Calculated properties

Compound & Symmetry & Theory & Remark & Result \\
\hline
AsCdSbSn & Cm, No. 8 & PBEsol & - & density of states within about 0.4 eV of the Fermi energy 0.110 states/eV per atom; Hill shear modulus 17.09 GPa; E$_{Hill}$ 45.54 GPa; ν$_{VRH}$ 0.332; longitudinal wave speed c$_L$ in a polycrystal 3.441 km s⁻¹; speed of sound (shear waves, polycrystal) 1.725 km s⁻¹ \\
Ba$_2$HfO$_6$Ta & Fm-3m, No. 225 & PBEsol & doubtful & density of states within about 0.4 eV of the Fermi energy 0.181 states/eV per atom \\